Simulation summary

HfZrO4 (space group Pc), H_i-Sc_Hf, spin state with total moment 1 μB for defect charge +1 and 0 μB for defect charge 0, metastable form of the defect at charge +1 / HSE06 (remark: from an extrapolated curve; such values missed their lab check) / relaxation energy (charge +1, from the geometry of charge 0) 1.04 eV / Huang Rhys factor (charge +1, from the geometry of charge 0) 27
diamond cubic Si (space group Fd-3m), N_i-C_Si, total magnetization (μB): 1 for q = 0, 0 for q = -1 / HSE06 (remark: such values missed their lab check) / relaxation energy (charge 0, from the geometry of charge -1) 0.17 eV / Huang Rhys factor (charge 0, from the geometry of charge -1) 6.0 / effective phonon energy (charge 0, along the 0/-1 configuration coordinate) 29 meV / relaxation energy (charge -1, from the geometry of charge 0) 0.16 eV / Huang Rhys factor (charge -1, from the geometry of charge 0) 5.0 / effective phonon energy (charge -1, along the 0/-1 configuration coordinate) 31 meV